Task: estimate the PBE+D3(BJ) result for Pt2SnTe6 (P-3m1, No. 164) (-3% axial strain along [1-100] at fixed cross-section).
Answer: average nearest-neighbor distance ⟨d_NN⟩ 2.769 Å, minimum distance from Sn to its nearest neighbors 2.950 Å and longest Sn–X distance (X = first-shell neighbor) 2.989 Å

Task: estimate the DFT-PBEsol result for a two-dimensional (2D) nanosheet of Bi2SrTe4.
Answer: average nearest-neighbor distance ⟨d_NN⟩ 3.138 Å, height difference Δz between the highest and lowest atoms 11.39 Å, lattice constant a 4.431 Å and average distance from the Sr site to its 6 nearest neighbors 3.264 Å

Q: What does DFT-r2SCAN give for a two-dimensional (2D) nanosheet of S3SeTi2 (using the Hf2S3Se cell parameters)?
A: The average nearest-neighbor distance ⟨d_NN⟩ is 2.435 Å, the height difference Δz between the highest and lowest atoms is 2.768 Å and the average distance from the Ti site to its 6 nearest neighbors is 2.513 Å.

Q: What does DFT (LDA) give for a sheet of TiVP2S6 (-0.8% biaxial strain in its plane)?
A: The average nearest-neighbor distance ⟨d_NN⟩ is 2.120 Å, the height difference Δz between the highest and lowest atoms is 3.143 Å, the minimum distance from V to its nearest neighbors is 2.403 Å and the longest V–X distance (X = first-shell neighbor) is 2.403 Å.